1. Ga<sub>2</sub>PdLi (Fm-3m), Ge replacing Ga, 1/16 substitution: revPBE density of states within about 0.4 eV of the Fermi level 0.262 states/eV per atom
2. alpha-AuSe, P replacing Se (site 1 of 2), 1/12 substitution: DFT-LDA (remark: doubtful: it includes the strain energy of another functional's geometry) substitution energy 0.50 eV